tetragonal Co₃Ti₂Y in P4/mmm / r2SCAN meta-GGA / unscreened plasma energy of free electrons: 3.57 eV / least unscreened plasma energy over polarisations: 2.33 eV / lowest plasmon: 14.40 eV / sunlight absorbed by an opaque piece: 47 % / daylight through a 10 nm film: 19 % / width of hyperbolic range: 0.00 eV
ZrPd8Sn2 in C2/m / r2SCAN meta-GGA / unscreened plasma energy of free electrons: 3.28 eV / least unscreened plasma energy over polarisations: 2.88 eV / sunlight absorbed by an opaque piece: 41 % / daylight through a 10 nm film: 20 % / width of hyperbolic range: 0.00 eV / mean interband ε2 from 800 to 2500 nm: 44